Simulation summary

MACE-MPA-0 (machine-learned potential) run on Pt3NiGeSi3 [Pm, no. 6] (remark: without LO-TO splitting) finished: highest phonon wavenumber at q = 0 (without LO–TO splitting) = 395 cm^-1